Simulation summary

crystal & symmetry & theory & remark & energy of mixing from AlF3 and InF3 in the Pm-3m structure [meV/atom] \\
\hline
AlIn$_2$F$_9$ & P-3m1, no. 164 & PBEsol & doubtful: the cell and its end members may not have kept one structure & 11.78 \\